Simulation summary

## tantalum titanium vanadium nitride Ta4TiVN6 [P-6]
HSE06 hybrid DFT results
energy of formation: -1.3 eV/atom

## Mg-Ru-Al compound MgRu2Al3 [P4/mmm]
HSE06 hybrid DFT results
remark: doubtful: it includes the strain energy of another functional's geometry
energy of formation: -0.7 eV/atom